Simulation summary

| compound | symmetry | system | theory | ΔE vs. the undeformed cell [meV/atom] | average of the two in-plane principal stresses (tension taken as positive) [GPa] |
|---|---|---|---|---|---|
| RuTaAs | F$\bar{4}$3m, no. 216 | +3% (111) biaxial strain | PET-OMat-S (machine-learned potential) | 23.97 | 7.077 |